With PBE, we obtain for tetragonal Pb2TiNbO6 (P4/mmm) (under biaxial strain of -2.25% in the (001) plane) an average DOS within approximately ±0.2 eV of the Fermi level of 0.245 states/eV per atom, a strain-induced change in total energy of 15.24 meV/atom and an avg. in-plane stress (+ = tension) of -8.413 GPa.

Calculations on LaPd2Ge3 (P6/mmm) with WC yield an average DOS within approximately ±0.2 eV of the Fermi level of 0.408 states/eV per atom.

Calculations on alpha-calcium with WC yield an average DOS within approximately ±0.2 eV of the Fermi level of 1.249 states/eV per atom and an average electron speed at the Fermi level of 3.510 10⁵ m/s.

Calculations on B20 PtAl with vdW-DF-C09 (remark: doubtful) yield an average DOS within approximately ±0.2 eV of the Fermi level of 0.179 states/eV per atom.

Calculations on L12 Pt3Ga (uniaxial [001] strain of +4.5%) with PBE yield an average DOS within approximately ±0.2 eV of the Fermi level of 0.727 states/eV per atom, an average electron speed at the Fermi level of 3.305 10⁵ m/s and a uniaxial stress (+ tensile, − compressive) of 8.155 GPa.

With PBEsol, we obtain for HfNi4Sn (F-43m) (-1% biaxial strain in the (001) plane) an average DOS within approximately ±0.2 eV of the Fermi level of 0.859 states/eV per atom, a strain-induced change in total energy of 2.233 meV/atom and an avg. in-plane stress (+ = tension) of -2.635 GPa.

With r2SCAN, we obtain for Ba2HfRuO6 (P4/mmm) (-1.6% biaxial strain in the (001) plane) (remark: not the ground state) an average DOS within approximately ±0.2 eV of the Fermi level of 0.155 states/eV per atom, a spin polarisation of the electronic states near the Fermi level of -86.35 %, a highest spin moment of any atom of 1.420 Bohr magnetons and an avg. in-plane stress (+ = tension) of -5.924 GPa.

Calculations on tetragonal Ti4Ru5Ni (P4/mmm) with optB88-vdW yield an average DOS within approximately ±0.2 eV of the Fermi level of 0.911 states/eV per atom and a spin polarisation of the electronic states near the Fermi level of -5.50 %.